DFT results

| formula | symmetry | functional | mean longitudinal polar phonon [meV] |
|---|---|---|---|
| B2AsP | I-42d | DFT (r2SCAN) | 85 |
| Au2(SeO3)2(SeO4) | Cmc21 | r2SCAN+rVV10 and r2SCAN | 59 |
| Tl2GeS3 | P-1, no. 2 | r2SCAN+rVV10 and r2SCAN | 18 |
| BaCuScS3 | Cmcm | DFT (r2SCAN) | 35 |
| LaGaSe2 | Pm, no. 6 | r2SCAN+rVV10 and r2SCAN | 23 |
| Ba3B2S6 | C2/c, no. 15 | r2SCAN+rVV10 and r2SCAN | 27 |
| LaBiS3 | P21/m, no. 11 | r2SCAN+rVV10 and r2SCAN | 31 |
| CsNdTe2 | R-3m | r2SCAN+rVV10 and r2SCAN | 18 |
| Ba2ZnSb2 | Ibam, no. 72 | r2SCAN+rVV10 and r2SCAN | 17 |
| As2Se2S | C2/m, no. 12 | r2SCAN+rVV10 and r2SCAN | 20 |
| scheelite-type YVO4 | I41/a | DFT (r2SCAN) | 67 |
| YCuOSe | P4/nmm, no. 129 | DFT (r2SCAN) | 36 |
| Sr2GeP2 | P21/c, no. 14 | r2SCAN+rVV10 and r2SCAN | 29 |
| ThOS | P4/nmm | DFT (r2SCAN) | 51 |
| LiSrN | P42/mmc, no. 131 | DFT (r2SCAN) | 54 |
| AgBiSnS4 | Imma, no. 74 | r2SCAN+rVV10 and r2SCAN | 29 |
| GaP | P42/mnm | DFT (r2SCAN) | 48 |
| Y6Al2SiS14 | P3, no. 143 | DFT (r2SCAN) | 37 |
| Ag3TaSe2S2 | Cmm2, no. 35 | r2SCAN+rVV10 and r2SCAN | 30 |
| Ba2Sc2O5 | Ima2, no. 46 | DFT (r2SCAN) | 63 |
| Ca3AlSb3 | Pnma, no. 62 | r2SCAN+rVV10 and r2SCAN | 25 |
| K2W2O7 | P21/c, no. 14 | DFT (r2SCAN) | 63 |
| YAlO3 | Cmcm, no. 63 | DFT (r2SCAN) | 62 |
| ordered BeGe0.5Si0.5P2 | I-4, no. 82 | DFT (r2SCAN) | 56 |